{"compound": "Rh2InSn", "space_group": "#139", "system": "(100) facet, 8.7 Å film", "method": "SCAN+rVV10", "near-Fermi-level density of states (DOS, window half-width ≈ 0.2 eV) [states/eV per atom]": 0.546}
{"compound": "Sc6Ge2PTe3", "space_group": "#12", "system": "(010) facet, 17.7 Å film", "method": "DFT-HSE06", "near-Fermi-level density of states (DOS, window half-width ≈ 0.2 eV) [states/eV per atom]": 0.259}
{"compound": "TiW3N4", "space_group": "#44", "method": "HSE12s", "near-Fermi-level density of states (DOS, window half-width ≈ 0.2 eV) [states/eV per atom]": 0.334}
{"compound": "FePd3Cu", "space_group": "#63", "system": "(001) facet, 3.9 Å film", "method": "DFT-PBEsol", "near-Fermi-level density of states (DOS, window half-width ≈ 0.2 eV) [states/eV per atom]": 0.926, "degree of spin polarisation around E_F [%]": -58.60, "maximum local spin moment [Bohr magnetons]": 3.321}
{"compound": "ScZrIn", "space_group": "#194", "system": "(10-10) facet, 8.6 Å film", "method": "DFT-PBEsol", "remark": "doubtful: the cells may differ in a second way, such as a distortion that only some of them made, so their differences needn't come from the stated change", "near-Fermi-level density of states (DOS, window half-width ≈ 0.2 eV) [states/eV per atom]": 1.171}
{"compound": "MgZnGa", "space_group": "P-6m2", "method": "MS-PBEl", "near-Fermi-level density of states (DOS, window half-width ≈ 0.2 eV) [states/eV per atom]": 0.317, "mean carrier speed at the Fermi energy [10⁵ m/s]": 11.68}
{"compound": "Mg4GaSn5", "space_group": "#123", "system": "(110) facet, 4.7 Å film", "method": "DFT-HSE06", "near-Fermi-level density of states (DOS, window half-width ≈ 0.2 eV) [states/eV per atom]": 0.330}
{"compound": "Pd4Au3Sn", "space_group": "I4/mmm", "method": "HSE12s", "near-Fermi-level density of states (DOS, window half-width ≈ 0.2 eV) [states/eV per atom]": 0.285}
{"compound": "CrCo", "space_group": "#51", "system": "(001) facet, 4.3 Å film", "method": "DFT-PBEsol", "near-Fermi-level density of states (DOS, window half-width ≈ 0.2 eV) [states/eV per atom]": 1.585}
{"compound": "HfIr2In", "space_group": "#139", "system": "(100) facet, 4.3 Å film", "method": "DFT-HSE06", "remark": "doubtful", "near-Fermi-level density of states (DOS, window half-width ≈ 0.2 eV) [states/eV per atom]": 0.529}
{"compound": "Nb3IrPt2", "space_group": "#123", "system": "(110) facet, 6.0 Å film", "method": "DFT-r2SCAN", "near-Fermi-level density of states (DOS, window half-width ≈ 0.2 eV) [states/eV per atom]": 0.953}
{"compound": "SrMgPd", "system": "(100)-oriented film, about 8 Å thick, with Au for the outermost Pd", "method": "DFT (LDA)", "remark": "doubtful", "near-Fermi-level density of states (DOS, window half-width ≈ 0.2 eV) [states/eV per atom]": 0.522}
{"compound": "Y2RuFe3", "space_group": "P63/mmc", "system": "(10-10) surface, 8.7 Å film", "method": "DFT-PBEsol", "near-Fermi-level density of states (DOS, window half-width ≈ 0.2 eV) [states/eV per atom]": 1.187, "degree of spin polarisation around E_F [%]": -19.70, "maximum local spin moment [Bohr magnetons]": 2.065}
{"compound": "Ir2CoPt", "space_group": "#99", "system": "(110) facet, 3.8 Å film", "method": "vdW-DF2", "near-Fermi-level density of states (DOS, window half-width ≈ 0.2 eV) [states/eV per atom]": 1.567, "degree of spin polarisation around E_F [%]": -19.24, "maximum local spin moment [Bohr magnetons]": 1.452}
{"compound": "ScMoC2", "system": "(11-20)-oriented film, about 8 Å thick (on the ordered crystal's own axes), with Y for the outermost Sc", "method": "DFT-r2SCAN", "near-Fermi-level density of states (DOS, window half-width ≈ 0.2 eV) [states/eV per atom]": 0.299, "degree of spin polarisation around E_F [%]": 24.46, "maximum local spin moment [Bohr magnetons]": 0.513}
{"compound": "Mg2LaSnGe", "space_group": "#107", "method": "DFT (LDA)", "near-Fermi-level density of states (DOS, window half-width ≈ 0.2 eV) [states/eV per atom]": 0.417}
{"compound": "Y3PtGa3Sn2", "space_group": "#189", "system": "(10-10) facet, 6.3 Å film", "method": "DFT-PBEsol", "remark": "doubtful", "near-Fermi-level density of states (DOS, window half-width ≈ 0.2 eV) [states/eV per atom]": 0.490}
{"compound": "BaCa2Au2", "space_group": "#139", "system": "(100) facet, 4.8 Å film", "method": "DFT-HSE06", "remark": "doubtful", "near-Fermi-level density of states (DOS, window half-width ≈ 0.2 eV) [states/eV per atom]": 0.675}
{"compound": "Ag4CuIn", "space_group": "P3m1", "system": "(11-20) surface, 7.3 Å film", "method": "DFT-PBEsol", "near-Fermi-level density of states (DOS, window half-width ≈ 0.2 eV) [states/eV per atom]": 0.370}
{"compound": "YMnNiGe2", "space_group": "#119", "system": "(100) facet, 6.0 Å film", "method": "DFT-PBEsol", "near-Fermi-level density of states (DOS, window half-width ≈ 0.2 eV) [states/eV per atom]": 0.818, "maximum local spin moment [Bohr magnetons]": 3.258}
{"compound": "HfZrSbAs", "space_group": "#164", "system": "(11-20) facet, 7.7 Å film", "method": "DFT-HSE06", "near-Fermi-level density of states (DOS, window half-width ≈ 0.2 eV) [states/eV per atom]": 0.529}
{"compound": "Ta3Si", "space_group": "#82", "system": "(100) facet, 10.2 Å film", "method": "DFT-PBEsol", "near-Fermi-level density of states (DOS, window half-width ≈ 0.2 eV) [states/eV per atom]": 0.767}
{"compound": "Ti4CSb2", "space_group": "#139", "system": "(001) facet, 21.0 Å film", "method": "DFT-HSE06", "near-Fermi-level density of states (DOS, window half-width ≈ 0.2 eV) [states/eV per atom]": 0.565}
{"compound": "VCrMnSi", "space_group": "#216", "system": "(110) facet, 6.0 Å film", "method": "DFT-PBEsol", "remark": "doubtful", "near-Fermi-level density of states (DOS, window half-width ≈ 0.2 eV) [states/eV per atom]": 0.876, "degree of spin polarisation around E_F [%]": 6.30, "maximum local spin moment [Bohr magnetons]": 1.992}
{"compound": "Zr4IrGa", "space_group": "#97", "method": "DFT-r2SCAN", "near-Fermi-level density of states (DOS, window half-width ≈ 0.2 eV) [states/eV per atom]": 0.822}
{"compound": "Ta3Nb4", "space_group": "I4/mmm", "system": "(110) surface, 11.6 Å film", "method": "DFT-PBEsol", "remark": "doubtful", "near-Fermi-level density of states (DOS, window half-width ≈ 0.2 eV) [states/eV per atom]": 1.425}
{"compound": "CaRuB", "space_group": "#129", "system": "(100) facet, 9.9 Å film", "method": "DFT (LDA)", "near-Fermi-level density of states (DOS, window half-width ≈ 0.2 eV) [states/eV per atom]": 0.566}
{"compound": "Si2CGe", "space_group": "#12", "system": "(010) facet, 3.5 Å film", "method": "DFT-r2SCAN", "near-Fermi-level density of states (DOS, window half-width ≈ 0.2 eV) [states/eV per atom]": 0.049}
{"compound": "In5Sn", "space_group": "R32", "system": "(10-10) surface, 6.6 Å film", "method": "DFT (LDA)", "near-Fermi-level density of states (DOS, window half-width ≈ 0.2 eV) [states/eV per atom]": 0.479}
{"compound": "Hf2PdAu3", "space_group": "P4mm", "system": "(110) surface, 7.4 Å film", "method": "HISS", "near-Fermi-level density of states (DOS, window half-width ≈ 0.2 eV) [states/eV per atom]": 0.413}
{"compound": "AgInSn", "space_group": "F-43m", "method": "DFT-PBEsol", "near-Fermi-level density of states (DOS, window half-width ≈ 0.2 eV) [states/eV per atom]": 0.393, "mean carrier speed at the Fermi energy [10⁵ m/s]": 11.72, "isotropic shear modulus μ (Hill approximation) [GPa]": 13.82, "Young's modulus (Voigt–Reuss–Hill average) [GPa]": 38.70, "elastic stiffness constant C11 [GPa]": 81.13, "elastic stiffness constant C12 [GPa]": 55.83}
{"compound": "Ba3Au2Ge4", "space_group": "#12", "method": "optB88-vdW", "near-Fermi-level density of states (DOS, window half-width ≈ 0.2 eV) [states/eV per atom]": 0.557}